Task: estimate the r²SCAN result for a neutral Cu interstitial in Ba2TaAs3 in Cmcm (24-atom cell).
Answer: largest shift of a host atom 0.259 Å